Computed values

BaMgSnSb2 in Cmc2_1, absolute temperature 300 K / r²SCAN+rVV10 / median free path (heat carriers) 22 nm / median speed (heat carriers) 1.6 km/s / median lifetime (heat carriers) 11 ps
Sr2FeO3Cl in P4/nmm / r²SCAN+U / calculated band gap 2.85 eV